compound  symmetry  system  theory  result
Ni$_4$AlGe$_3$  Cm, #8  -  G0W0@r2SCAN  G0W0 electron lifetime at 2 eV 9.1 fs; G0W0 electron inelastic mean free path at 2 eV 5.8 nm; G0W0 electron inelastic mean free path at 5 eV 1.8 nm; G0W0 quasiparticle lifetime of holes 2 eV below the Fermi level 4.5 fs; hole λ$_{inel}$ (2 eV, G₀W₀) 0.5 nm
Tc$_2$N  P6$_3$/mmc, #194  -  G0W0@r2SCAN  G0W0 electron lifetime at 2 eV 5.8 fs; G0W0 electron inelastic mean free path at 2 eV 1.7 nm; G0W0 electron inelastic mean free path at 5 eV 1.3 nm; G0W0 quasiparticle lifetime of holes 2 eV below the Fermi level 11.4 fs; hole λ$_{inel}$ (2 eV, G₀W₀) 4.03 nm
YZr$_4$N$_4$  I4/m, #87  -  G0W0@r2SCAN  G0W0 electron lifetime at 2 eV 7.6 fs; G0W0 electron inelastic mean free path at 2 eV 3.29 nm; G0W0 electron inelastic mean free path at 5 eV 0.6 nm; G0W0 quasiparticle lifetime of holes 2 eV below the Fermi level 4.3 fs; hole λ$_{inel}$ (2 eV, G₀W₀) 1.6 nm
Ta$_5$Ga$_2$C$_3$  R-3m, #166  start: r²SCAN  G0W0@r2SCAN  G0W0 electron lifetime at 2 eV 9.8 fs; G0W0 electron inelastic mean free path at 2 eV 3.5 nm; G0W0 quasiparticle lifetime of holes 2 eV below the Fermi level 12.7 fs; hole λ$_{inel}$ (2 eV, G₀W₀) 5.0 nm; G0W0 electron inelastic mean free path at 5 eV 0.7 nm